DFT results

harmonic transition-state theory on RPBE//rev-vdW-DF2 gives the reaction Co(Me-amd)* + O* → Co(CH3NC(CH3)NCH2)* + OH* on Co(0001) (Me-amd: N,N'-dimethylacetamidinate) a log10 k_fwd (s⁻¹ per site, unit coverages) at 200 °C of -2.7, a log10 k_fwd (s⁻¹ per site, unit coverages) at 300 °C of -0.1, a log10 k_fwd (s⁻¹ per site, unit coverages) at 400 °C of 1.8 and a log10 of the reverse rate coefficient in s⁻¹ per surface site at 300 °C, for unit coverages of the reacting species of -3.3.
r²SCAN ΔSCF on r²SCAN+rVV10 geometries predicts that a C atom (bonded to O and 2 C, and to O of the surface) of intact adsorbed hexafluoroacetylacetone (enol) on InGaZnO4 (amorphous, 6.9 surface OH per nm²) (surface concentration Γ = 0.86 nm⁻²) (remark: not checked against measurements; one small patch, and a learned potential made the glass; the surface is metastable, as it has a lower form; at best metastable, as a reacted form is lower; a bond of the surface opens) has a relative C 1s binding energy (zero at C bonded to O and 2 C in Hhfac vapour, 1.23, 1.43 and 1.54 Å from the neighbouring heavy atoms) of -0.95 eV, an initial-state part of the C 1s shift (relative to C bonded to O and 2 C in gaseous Hhfac, 1.23, 1.43 and 1.54 Å from its heavy neighbours) of 0.08 eV and a final-state (screening) part of the C 1s shift (relative to C bonded to O and 2 C in gaseous Hhfac, 1.23, 1.43 and 1.54 Å from its heavy neighbours) of -1.03 eV.